{"compound": "Ar-doped Cu Σ5 (310)[001] symmetric tilt grain boundary (fcc)", "system": "substituting on the most compressed Cu site, one solute atom per 0.81 nm²", "method": "r2SCAN", "remark": "this method missed its lab check", "E_seg relative to a substitutional site in bulk Cu (negative if bound) [eV]": -0.95}
{"compound": "MoO2(acac)2 on Mo(321) with 7.8 O/nm² preadsorbed", "system": "1.67 nm² cell, acac: acetylacetonate", "method": "rev-vdW-DF2", "remark": "this method missed its lab check on clean surfaces", "chemisorption or physisorption energy (negative if bound) [eV]": -3.55}
{"compound": "amorphous InGaZnO4 (cooled at 3 K/ps)", "system": "O atom (neighbours Zn at 1.88 Å (which has 4 O), Zn at 1.93 Å (4 O), Zn at 2.11 Å (4 O), In at 2.13 Å (3 O); 2.5 Å from the defect) at an O vacancy (charge 0; the missing O was bonded to 2 In and 2 Zn; nearest metals In at 1.9 Å, In at 1.9 Å, Zn at 2.2 Å, Zn at 2.3 Å and Ga at 3.4 Å), 1 eV broadening, energy scale calibrated to ZnO's measured peak", "method": "r²SCAN with half a core hole", "remark": "such values missed their lab check; a learned potential made the glass", "O K-edge absorption onset at a cross section of 0.25 Mb [eV]": 531.73, "centre of gravity of the oxygen K-edge X-ray absorption spectrum over 528–548 eV [eV]": 538.91, "oxygen K-edge absorption peak energy (1st of 4 peaks) [eV]": 535.1, "O K-edge photoabsorption peak location (no. 2 of 4) [eV]": 537.9, "O K-edge XAS peak energy E_peak (3rd of 4) [eV]": 543.3, "position of the 4th of 4 absorption peaks at the O K edge [eV]": 547.5}
{"compound": "bare Ta(110) surface", "system": "N atom (in C2H5N; bonded to 2 C, and to 3 Ta of the surface) of reacted SiMe2(NMe2)2 (split into C4H12NSi (on Ta), C2H5N (on Ta) and H (on Ta)), coverage 0.81 per nm²", "method": "r²SCAN ΔSCF on r²SCAN+rVV10 geometries", "remark": "its lab check passed, but had no case like this; other products may be lower", "N 1s core-level binding energy relative to EF (calibrated against one experimental peak) [eV]": 398.56}